Calculated properties

formula; symmetry; method; result
monoclinic Al5Ga5Ag2; C2/m, #12; r²SCAN; "mean atoms-in-molecules (AIM) charge on Ag -0.83 e; mean atoms-in-molecules (AIM) charge on Ga -0.38 e; mean atoms-in-molecules (AIM) charge on Al 0.72 e"
monoclinic ScAcRb2S4; P2/m, #10; r2SCAN+rVV10; formation energy per atom -2.0 eV atom⁻¹
monoclinic Li3FrI4; Pm, #6; r2SCAN+rVV10; formation energy per atom -1.5 eV atom⁻¹
rhombohedral PuNiF6; R-3, #148; r2SCAN+U; "shear modulus 19.8 GPa; tensile modulus 45.8 GPa; Poisson ratio 0.15; density ρ 5.94 g/cm³; bulk modulus 17.7 GPa; universal anisotropic index 3.7"
orthorhombic GaCa3P; Pnma, #62; r2SCAN+rVV10; formation energy per atom -0.8 eV atom⁻¹
monoclinic V3Sr2O8; C2/m, #12; r2SCAN+U; "magnetic Curie temperature 39 K; mean-field ordering temperature 98 K; Weiss constant θ 95 K; spin wave (SW) bandwidth WSW 96 meV; magnon stiffness 40 meV Å²; micromagnetic exchange stiffness 0.28 pJ/m"
monoclinic AlPtNi4; C2/m, #12; r²SCAN; magnetization M 0.4 μB per atom
orthorhombic In2Mg5; Cmcm, #63; r²SCAN; "In 5s electron count per atom (filled states) 1.6; In 5s-band center vs. EF (occupied states) -5.73 eV; In 5p electron count per atom (filled states) 3.4; In 5p-band center vs. EF (occupied states) -2.68 eV"
rhombohedral GeSe; R-3m, #166; r2SCAN+rVV10; "EFG Vzz (Ge) -6.10 ×10²¹ V/m²; (Vxx − Vyy)/Vzz at the Ge site 0.00; absolute value of eQV_zz/h at the germanium nucleus 28.9 MHz; highest ν_NQR(Ge) 4.81 MHz; EFG Vzz (Se) -8.92 ×10²¹ V/m²; (Vxx − Vyy)/Vzz at the Se site 0.00"
tetragonal In2Zn5Te8; I-4m2, #119; r2SCAN+rVV10; "band center ε_5s − E_VBM of occupied Te states -11.00 eV; Te 5p electron count per atom (filled states) 4.8; band center ε_5p − E_VBM of occupied Te states -2.36 eV"
tetragonal PuULi2F8; I-4, #82; r2SCAN+U; computed energy band gap 0.5 eV
orthorhombic In5Te; Cmmm, #65; r²SCAN; "imaginary dielectric function ε2 (interband only) at 3 eV 11; imaginary dielectric function ε2 (interband only) at 5 eV 2.7"